Computed values

According to HISS, PdPt3Zn4 (P4/mmm) has a density of states within about 0.2 eV of the Fermi energy of 0.153 states/eV per atom.
At the r²SCAN+SOC level, TiNi4Ga (Cmmm) (on the lattice of ScNi4Ga) shows a density of states within about 0.2 eV of the Fermi energy of 0.807 states/eV per atom.
According to r²SCAN+D3(BJ), Zr₂GeAsTe₂ (P4̄m2, #115) has a density of states within about 0.2 eV of the Fermi energy of 0.296 states/eV per atom.
According to r2SCAN, Os₆AlSi (P4/mmm, #123) has a density of states within about 0.2 eV of the Fermi energy of 1.408 states/eV per atom.
At the HSE06 level, LaHfNi₂Ge₂ (P3̄m1, #164) (in the LaTiNi₂Ge₂ lattice) shows a density of states within about 0.2 eV of the Fermi energy of 0.338 states/eV per atom.
At the r2SCAN level, Ca2AuZn2 (Immm) shows a density of states within about 0.2 eV of the Fermi energy of 0.554 states/eV per atom, a directionally averaged bare plasma frequency of 5.148 eV and a ρ_0λ averaged over transport directions of 12.77 10⁻¹⁶ Ω m².
At the r2SCAN level, TiTa2Mo (P4/mmm) shows a density of states within about 0.2 eV of the Fermi energy of 1.277 states/eV per atom, a Fermi-surface average of v_F of 3.995 10⁵ m/s, a directionally averaged bare plasma frequency of 6.254 eV, an in-plane Drude plasma frequency of 6.782 eV, a Drude plasma energy ħω_p along the c axis of 5.035 eV and a ρ_0λ averaged over transport directions of 6.163 10⁻¹⁶ Ω m².
At the r²SCAN+rVV10 level, PtCu3 (Pm-3m) (+1% uniaxial strain along [110]) shows a density of states within about 0.2 eV of the Fermi energy of 0.445 states/eV per atom and a Fermi-surface average of v_F of 5.971 10⁵ m/s.
At the PBEsol level, B₄N₂PAs (P3m1, #156) (external pressure of 3 GPa) shows a density of states within about 0.2 eV of the Fermi energy of 0.087 states/eV per atom.
At the r²SCAN+rVV10 level, V₂Co₃ (I4/mmm, #139) (external pressure of 16 GPa) shows a density of states within about 0.2 eV of the Fermi energy of 0.765 states/eV per atom, a spin polarisation of the electronic states near the Fermi level of -12.49 % and a maximum local spin moment of 1.539 Bohr magnetons.
At the WC level, Y₂AuPd (Fm3̄m, #225) (in the Y₂RhPd lattice) shows a density of states within about 0.2 eV of the Fermi energy of 0.711 states/eV per atom and a Fermi-surface average of v_F of 5.204 10⁵ m/s.
According to MS1, beta-Sn (I41/amd) (+2.4% biaxial strain in the (100) plane, other dimensions held) has a density of states within about 0.2 eV of the Fermi energy of 0.481 states/eV per atom, a Fermi-surface average of v_F of 12.69 10⁵ m/s, a ΔE vs. the undeformed cell of 9.111 meV atom⁻¹ and a direction-averaged in-plane stress σ_ip (positive for tension) of 2.289 GPa.
According to rSCAN, CoAl₄ (I4/mmm, #139) (+2.25% shear, axes [110] and [001]) has a density of states within about 0.2 eV of the Fermi energy of 0.393 states/eV per atom.
According to optPBE-vdW, ordered Si₀.₅Sn₀.₅ (R3̄m, #166) has a density of states within about 0.2 eV of the Fermi energy of 0.217 states/eV per atom and a Fermi-surface average of v_F of 4.399 10⁵ m/s.
According to PBEsol, ScNb₂Zn (P4/mmm, #123) has a density of states within about 0.2 eV of the Fermi energy of 1.078 states/eV per atom, a directionally averaged bare plasma frequency of 4.734 eV, an in-plane Drude plasma frequency of 5.122 eV, a Drude plasma energy ħω_p along the c axis of 3.843 eV, a ρ_0λ averaged over transport directions of 8.727 10⁻¹⁶ Ω m² and a ρ_0λ within the basal plane of 7.470 10⁻¹⁶ Ω m².
At the PBEsol+D3(BJ) level, CuIn (C2/m, #12) shows a density of states within about 0.2 eV of the Fermi energy of 0.227 states/eV per atom and a Fermi-surface average of v_F of 11.51 10⁵ m/s.
At the MS-B86bl level, RuMo₃CN (Imm2, #44) (in the TiMo₃CN lattice) shows a density of states within about 0.2 eV of the Fermi energy of 0.540 states/eV per atom.
At the r2SCAN level, LaNiRuSi2 (I-4m2) shows a density of states within about 0.2 eV of the Fermi energy of 0.491 states/eV per atom, a directionally averaged bare plasma frequency of 4.079 eV, an in-plane Drude plasma frequency of 3.428 eV, a Drude plasma energy ħω_p along the c axis of 5.139 eV, a ρ_0λ averaged over transport directions of 15.43 10⁻¹⁶ Ω m² and a ρ_0λ within the basal plane of 20.38 10⁻¹⁶ Ω m².
At the vdW-DF2 level, Ru₂GaP (P4/mmm, #123) (in the Ru₂AlP lattice) shows a density of states within about 0.2 eV of the Fermi energy of 0.252 states/eV per atom and a Fermi-surface average of v_F of 6.946 10⁵ m/s.
According to SG4, Sr₂Ir₃Au (R3̄m, #166) has a density of states within about 0.2 eV of the Fermi energy of 0.933 states/eV per atom.
According to HSE12, HfRh₂Fe (P4/mmm, #123) (remark: not the ground state; doubtful: the cell isn't fully relaxed) has a density of states within about 0.2 eV of the Fermi energy of 0.382 states/eV per atom, a spin polarisation of the electronic states near the Fermi level of -81.28 % and a maximum local spin moment of 3.696 Bohr magnetons.
According to LDA, ZrPd₂Cu (I4/mmm, #139) (in the ZrPd₂Au lattice) has a density of states within about 0.2 eV of the Fermi energy of 0.402 states/eV per atom and a Fermi-surface average of v_F of 5.082 10⁵ m/s.
At the HSE06 level, CrAg₃S₄ (P4̄3m, #215) shows a density of states within about 0.2 eV of the Fermi energy of 0.518 states/eV per atom, a spin polarisation of the electronic states near the Fermi level of 14.66 % and a maximum local spin moment of 2.131 Bohr magnetons.
According to r²SCAN+SOC, Pt₅AuIn₂ (I4/mmm, #139) (remark: doubtful: the average over energy may be far from the value at the Fermi level itself, and can even change the other way) has a density of states within about 0.2 eV of the Fermi energy of 0.485 states/eV per atom.